formula  case  theory  remark  result
amorphous Ga2O3  O atom (bonded to 3 Ga at 1.83 to 1.98 Å) (the higher in coupling of 2 such), defect-free, quenched sample 1  LAK on r2SCAN geometries  such values missed their lab check; a learned potential made the glass  ¹⁷O NMR quadrupolar coupling parameter C_Q 5.63 MHz
amorphous In-Ga-Zn oxide (In:Ga:Zn = 10:1:1)  O atom (bonded to 2 In and 2 Zn; 3.97 Å from the defect) at an O vacancy (charge +2; the missing O was bonded to 2 In and 1 Ga; nearest metals In at 2.0 Å, In at 2.2 Å, Ga at 2.3 Å, In at 3.6 Å and Zn at 3.8 Å)  HSE06 on r2SCAN geometries  such values missed their lab check; a learned potential made the glass; includes a lasting rearrangement of the glass  ¹⁷O NMR quadrupolar coupling parameter C_Q 2.48 MHz
a-Al2O3 (7.2 OH/nm²)  reaction Mo(cht)(CO)3 → Mo(cht)(CO)2* + CO (Mo(cht)(CO)3 = tricarbonyl(cycloheptatriene)molybdenum) at a full inhibitor layer of bis(dimethylamino)dimethylsilane (bound by SiMe2(NMe2)2 + H* → SiC4H12N* + C2H7N; 1.8 per nm²), 1.11 nm² cell, gas at 10 Pa  transition-state theory on rev-vdW-DF2//r2SCAN+rVV10  not checked against measurements; from a constrained structure, not a true saddle; one patch of a glass that a learned potential made; the constraint may raise the top; the slab has a lower form; with estimated vibrations  log10 of net reaction events per site per second at 150 °C, disregarding competing reactions -26.7; log10 of net reaction events per site per second at 250 °C, disregarding competing reactions -22.1; log10 of net reaction events per site per second at 350 °C, disregarding competing reactions -18.9
a-InGaZnO4 with 6.9 OH/nm²  reaction O-SiH2(NHtBu)* + H2O → O-SiH2(OH)* + tBuNH2 (co-reactant's ligand exchange; following O-H* + SiH2(NHtBu)2 → O-SiH2(NHtBu)* + tBuNH2; the grafted Si is bonded to one O of the surface), 1.16 nm² cell  HSE06-D3(BJ)//r2SCAN+rVV10  not checked against measurements; one patch of a glass that a learned potential made  binding energy before reaction (negative if bound) -0.64 eV; reaction energy from separated reactants to separated products -0.24 eV; energy change from separated reactants to products still adsorbed on the surface -0.85 eV; ΔE_des of the gaseous product 0.60 eV
the reaction Al(acac)* → Al* + acac* on Ni(111)  acac: acetylacetonate  harmonic transition-state theory on r2SCAN+rVV10//rev-vdW-DF2  the same calculation in rev-vdW-DF2 missed its lab check on barriers  log10 of the forward rate constant in s⁻¹ at 200 °C -5.0; log10 of the forward rate constant in s⁻¹ at 300 °C -2.1; log10 of the forward rate constant in s⁻¹ at 400 °C -0.1; lg(k_rev/s⁻¹) at 300 °C, site-normalised, unit coverages 9.2
a 4-atom Co cluster on Si(111), with one CH3 on each top Si atom  lowest form found, unreacted with the surface  r2SCAN+rVV10  this method missed its lab check; may include a change of the surface itself; an atom lies within the surface; rests on an intact structure that is metastable against reacting with the surface; the reference is hcp Co, though this method puts fcc lower  energy per atom above the bulk-metal reference 1.86 eV
Si(CH3)3(OC(CH3)(CHC(CH3)(O))) adsorbed on the Co(0001) surface  -  rev-vdW-DF2  -  change in zero-point energy upon adsorption -0.03 eV; net Bader charge of the adsorbate -0.77 e; ΔΦ_ads at an area of 1.33 nm² per adsorbate -1.21 eV; harmonic ν_max of the adsorbate 3032 cm-1
gas-phase dissociative electron attachment e⁻ + SiH2(NHMe2) → SiH(NHMe2) + H⁻  -  ωB97M-V//ωB97X-D3(BJ)  not checked against measurements  thermochemical threshold at 0 K 2.63 eV
the gas-phase reaction Al(OEt)3 + H2S → Al(OEt)2(SH) + EtOH  -  CCSD(T)//PBE0-D3(BJ)  not checked against measurements; the saddle lies below the separated products; the reactants first form a complex; the barrier from the reactants' complex may be much higher  enthalpy of activation at 298 K (one step, relative to separated reactants) -19.1 kJ/mol
sinoite (Si2N2O)  nearest-neighbor N_O–H_i pair, charge +1, spin 1/2, about Cs symmetry, nucleus: N with 3 Si at 1.70 to 1.74 Å, 2.7 Å from the atom with the most spin, mean of 2 alike  HSE06 hybrid DFT  -  p-orbital spin population in the atom's PAW sphere 0.089 electrons
hydroxylated m-HfO2(-111) (2.3 terminal OH and 2.3 μ-OH per nm²)  band of the Si-C stretch of CH3 bonded to Si (mixed with the rock of CH3 bonded to Si; 2 modes per cell) at the reacting site after the step O-H* + SiMe2(NMe2)2 → O-SiMe2(NMe2)* + HNMe2, 1.3 nm² cell  r2SCAN+rVV10  such values missed their lab check in r2SCAN+rVV10; the product may have lower forms  harmonic vibrational frequency (intensity-weighted average) 686 cm-1; ω_harm (D in place of H) 582 cm-1
the aqueous cleavage of the Si-O bond of Si(OH)3-OSi(OH)3 (a cluster model of SiO2) by F⁻  2 further explicit waters, etchant at 1 mol/L, associative path  DLPNO-CCSD(T)/CBS//B3LYP-D4 plus ωB97M-V/SMD solvation  this method missed its lab check  ΔG of the reactant complex vs. separated reactants (25 °C) -17.6 kJ/mol; G(TS1) − G(separated reactants) for Si–F formation at 25 °C 16.0 kJ/mol; ΔG_IM relative to the sum of the isolated reactants (adduct intermediate, T = 25 °C) -7.4 kJ/mol; relative free energy of TS2 at 25 °C (Si-O cleavage, separated reactants taken as zero) 36.3 kJ/mol; relative Gibbs energy of the post-reaction complex (25 °C, separated reactants as zero) 10.0 kJ/mol
isolated slab with 2 metal-atom layers built from bulk ferroelectric Pca21 ZrO2 in the (100) orientation  polar axis c, bare  one-shot HSE06 on r2SCAN+rVV10 orbitals and geometries  not checked against measurements; the film left that phase as it relaxed, and what it became depends on the search  slab energy in excess of the bulk crystal divided by the total area of both surfaces 1.202 J/m²; excess energy over the monoclinic bulk crystal (space group P21/c) 1027.8 meV per cation
MoO2NBr/β-Mo2N(001) (mixed Mo/N termination)  -  r2SCAN+rVV10//rev-vdW-DF2  the same calculation in rev-vdW-DF2 missed its lab check  E_f [Mo(s)/HBr(g)/NH3(g)/H2O(g)/H2(g) references] -4.20 eV
the reaction SiBrCl2* → SiBrCl* + Cl* on Si-terminated TiSi(210) (axes b < c < a)  -  harmonic transition-state theory on rev-vdW-DF2  this method missed its lab check on barriers  log10 of the forward rate constant in s⁻¹ at 200 °C 11.4; log10 of the forward rate constant in s⁻¹ at 300 °C 11.6; log10 of the forward rate constant in s⁻¹ at 400 °C 11.8; lg(k_rev/s⁻¹) at 300 °C, site-normalised, unit coverages 9.9
single adatom of Mo on the Ru(0001) substrate capped with one pseudomorphic Au layer  -  RPBE  the same calculation in r2SCAN+rVV10 missed its lab check on metal adatoms; the added element's arrangement is assumed  ΔE_ads from the free atom (negative = exothermic) -1.778 eV
O-MoO2Br*-bearing amorphous SiO2 surface with 4.1 OH per nm², made by O-H* + MoO2Br2 → O-MoO2Br* + HBr  H2 adsorbed, 1.45 nm² cell  HSE06-D3(BJ)//r2SCAN+rVV10  not checked against measurements; one patch of a glass that a learned potential made; the slab has a lower form  molecular adsorption energy (negative if bound) -0.17 eV
the intermediate in the aqueous cleavage of the Si-C bond of Si(CH3)3-CH3 (a cluster model of a low-k organosilicate) by HF  3 further explicit waters, etchant at 1 mol/L, direct path with no adduct; at this point: with the bond whole  ωB97M-V/SMD//B3LYP-D4  -  Wiberg bond index of the Si–C bond to the leaving group 0.17; intrinsic atomic orbital partial charge on the central silicon atom 1.56 e; IAO partial charge of the leaving carbon atom -0.67 e
wurtzite Al0.83Sc0.17N containing 2.08 at.% yttrium relative to total cations  stress-free, one quasi-random Al39Sc8YN48 cell  r2SCAN meta-GGA  -  piezoelectrically stiffened longitudinal sound velocity along the c axis 9.69 km s⁻¹
interstitial hydrogen in amorphous indium gallium zinc oxide (In:Ga:Zn = 2:3:1)  charge -1, with H bonded to Ga at 1.67 Å, Zn at 1.69 Å, and 2.55 Å from the nearest O  r2SCAN meta-GGA  a learned potential made the glass; this method's wavenumbers just missed their lab check  largest harmonic wavenumber of the hydrogen vibrations 1731 cm-1; Bader charge on H -0.46 e
Zn/Si co-doped rocksalt AlN with 4.17% Zn and 4.17% Si on the cation sites  stress-free, one quasi-random Al44Zn2Si2N48 cell  r2SCAN+rVV10  this method missed its lab check  relative energy with respect to the wurtzite phase 361.6 meV per formula unit
Al-terminated D022 Al3Ti(101) with a flat, clean surface  cut with its top layer 0.87 Å above the next (Al) layer, termination variant 1, primitive surface cell  r2SCAN meta-GGA  -  outermost interlayer spacing change (+ expansion, − contraction) -18.3 %
D011 Al3Ni  -  r2SCAN+rVV10//rev-vdW-DF2  not checked against measurements  Δ_fG at T = 200 °C within the harmonic approximation -0.391 eV/atom; Δ_fG at T = 300 °C within the harmonic approximation -0.388 eV/atom; Δ_fG at T = 400 °C within the harmonic approximation -0.385 eV/atom
3C-SiC  Cu_Si  r2SCAN meta-GGA  -  minimum Cu–C interatomic distance in charge state 0 2.01 Å; magnitude of the Cu displacement from its lattice site for defect charge 0 0.00 Å; minimum Cu–C interatomic distance in charge state -2 2.02 Å; magnitude of the Cu displacement from its lattice site for defect charge -2 0.00 Å